Simulation summary

Q: What does optB88-vdW give for Re incorporated on the Mg sublattice in cubic spinel V2MgO4 (1-in-4 replacement) (remark: not the ground state)?
A: The density of states within about 0.4 eV of the Fermi energy is 0.624 states/eV per atom, the spin polarization ratio near the Fermi energy is 71.98 %, the net spin magnetisation per cell is 16.86 μ_B and the maximum local spin moment is 1.931 μ_B.

Task: estimate the DFT (PBEsol) result for a neutral In-on-Sb antisite (site 4 of 4) in In5AlAs2Sb4 in Pmm2 (24-atom cell).
Answer: density of states within about 0.4 eV of the Fermi energy 0.416 states/eV per atom

Task: estimate the hybrid DFT (HSE06) result for Ta incorporated on the vanadium sublattice (next to 8 Mo and 6 V) in MoV in Pmmn (Ta doping level: 6.25%).
Answer: density of states within about 0.4 eV of the Fermi energy 0.620 states/eV per atom

Q: What does SCAN+rVV10 give for Ir2Al8Ge in C2/m?
A: The density of states within about 0.4 eV of the Fermi energy is 0.246 states/eV per atom.

Q: What does DFT (r2SCAN) give for Zn incorporated on the Cu sublattice in Al3Cu2NiZr3 in P31m (1-in-6 replacement)?
A: The density of states within about 0.4 eV of the Fermi energy is 0.462 states/eV per atom.

Q: What does r²SCAN+rVV10 give for Zn incorporated on the In sublattice in InRh2Mn in Fm-3m (1-in-8 replacement) (remark: not the ground state)?
A: The density of states within about 0.4 eV of the Fermi energy is 0.653 states/eV per atom, the spin polarization ratio near the Fermi energy is 42.69 %, the net spin magnetisation per cell is 36.49 μ_B and the maximum local spin moment is 4.059 μ_B.

Q: What does v2-sregTM give for a neutral Ni vacancy in CuNiRu in P3m1 (27-site supercell)?
A: The density of states within about 0.4 eV of the Fermi energy is 1.194 states/eV per atom.

Task: estimate the hybrid DFT (HSE06) result for Fe incorporated on the Rh sublattice in Al3RhHf2 in R-3m (1-in-4 replacement).
Answer: density of states within about 0.4 eV of the Fermi energy 0.516 states/eV per atom, spin polarization ratio near the Fermi energy 1.13 %, net spin magnetisation per cell 2.035 μ_B and maximum local spin moment 3.084 μ_B

Q: What does DFT (PBEsol) give for Zn5Ni3La2 in P-4m2?
A: The density of states within about 0.4 eV of the Fermi energy is 0.638 states/eV per atom.

Q: What does hybrid DFT (HSE06) give for Ge incorporated on the Ni sublattice in L12 Ni3Mn (1-in-24 replacement)?
A: The density of states within about 0.4 eV of the Fermi energy is 0.231 states/eV per atom, the spin polarization ratio near the Fermi energy is -6.45 % and the maximum local spin moment is 3.969 μ_B.

Q: What does DFT (PBEsol) give for Pd6InSn in P-6m2?
A: The density of states within about 0.4 eV of the Fermi energy is 0.546 states/eV per atom.

Q: What does HISS give for Mn incorporated on the Ta sublattice in AlTa2C MAX phase in P63/mmc (1-in-16 replacement)?
A: The density of states within about 0.4 eV of the Fermi energy is 0.231 states/eV per atom, the spin polarization ratio near the Fermi energy is 4.39 %, the net spin magnetisation per cell is 4.045 μ_B and the maximum local spin moment is 3.958 μ_B.

Task: estimate the DFT (r2SCAN) result for Bi incorporated on the Mo sublattice in A15 AlMo3 (Bi doping level: 4.17%).
Answer: density of states within about 0.4 eV of the Fermi energy 0.516 states/eV per atom

Q: What does r²SCAN+rVV10 give for Mg incorporated on the Co sublattice in D019 Co3W in P63/mmc (1-in-18 replacement)?
A: The density of states within about 0.4 eV of the Fermi energy is 0.627 states/eV per atom, the spin polarization ratio near the Fermi energy is 1.01 %, the net spin magnetisation per cell is 7.556 μ_B and the maximum local spin moment is 1.003 μ_B.

Task: estimate the DFT (PBEsol) result for a neutral Co vacancy (site 2 of 4) in Co7Ge4 in P-6m2 (33-atom cell).
Answer: density of states within about 0.4 eV of the Fermi energy 1.062 states/eV per atom, spin polarization ratio near the Fermi energy -36.31 %, net spin magnetisation per cell 10.53 μ_B and maximum local spin moment 1.194 μ_B

Task: estimate the DFT (LDA) result for Si incorporated on the Ge sublattice in Cr3GeC in Cmcm (1-in-6 replacement).
Answer: density of states within about 0.4 eV of the Fermi energy 1.020 states/eV per atom, spin polarization ratio near the Fermi energy 4.45 % and maximum local spin moment 0.876 μ_B

Task: estimate the r²SCAN+SOC result for As substituting for Si in Ir2Si in Fm-3m (1 in 8).
Answer: density of states within about 0.4 eV of the Fermi energy 0.704 states/eV per atom

Task: estimate the rMS-RPBEl result for a neutral C interstitial in NiCu11Sn4 in Pmm2 (32-atom cell).
Answer: density of states within about 0.4 eV of the Fermi energy 0.270 states/eV per atom

Q: What does r²SCAN+rVV10 give for vanadium incorporated on the Cr sublattice in AlMnCr in I4mm (1-in-9 replacement)?
A: The density of states within about 0.4 eV of the Fermi energy is 0.582 states/eV per atom.

Task: estimate the hybrid DFT (HSE06) result for a neutral Y vacancy (next to 2 P, 1 S and 3 Se) in Y8P3Se4S in R-3m (32-site supercell).
Answer: density of states within about 0.4 eV of the Fermi energy 0.278 states/eV per atom

Task: estimate the DFT (PBEsol) result for MoGaO4 in I41md (remark: doubtful: the moment doesn't fit the electron count, so bands are partly filled on this k-mesh).
Answer: density of states within about 0.4 eV of the Fermi energy 0.399 states/eV per atom, spin polarization ratio near the Fermi energy 41.19 % and maximum local spin moment 0.515 μ_B

Q: What does DFT (r2SCAN) give for Ba2SrAg3O6 in C2/m?
A: The density of states within about 0.4 eV of the Fermi energy is 0.164 states/eV per atom, the polycrystalline shear modulus in the Voigt-Reuss-Hill approximation is 50.91 GPa, the Hill-averaged Young's modulus is 130.1 GPa, the mixing energy relative to SrAgO2 and BaAgO2 in the P4/mmm structure is 6.299 meV/atom, the Poisson's ratio νH in the Hill approximation is 0.278 and the isotropic aggregate VP is 4.963 km s⁻¹.

Task: estimate the DFT (r2SCAN) result for Y incorporated on the Sr sublattice in MgCa3Sr in Pm-3m (1-in-6 replacement).
Answer: density of states within about 0.4 eV of the Fermi energy 1.002 states/eV per atom

Measurements on NpN (Fm-3m) find an ordered moment of 1.4 μB (for Np).
Q: What does OFR2 give for rock-salt NpN?
A: The density of states within about 0.4 eV of the Fermi energy is 1.803 states/eV per atom, the spin polarization ratio near the Fermi energy is 64.84 % and the maximum local spin moment is 2.662 μ_B.